Simulation summary

monoclinic Nb₂O₂(Se₂O₅)(SeO₃)₂ (Pc) / r2SCAN (remark: signs depend on the cell's orientation) / piezoelectric stress coefficient (e31) -0.01 C/m² / piezoelectric stress coefficient (e32) 0.01 C/m² / piezoelectric stress coefficient (e33) 0.37 C/m² / piezoelectric stress coefficient (e35) 0.04 C/m²
monoclinic SrHfGe₂O₇ (C2) / r2SCAN (remark: signs depend on the cell's orientation) / piezoelectric stress coefficient (e14) 0.47 C/m² / piezoelectric stress coefficient (e16) 0.34 C/m² / piezoelectric stress coefficient (e21) -0.09 C/m² / piezoelectric stress coefficient (e22) -0.38 C/m² / piezoelectric stress coefficient (e23) -0.36 C/m² / piezoelectric stress coefficient (e25) 0.10 C/m²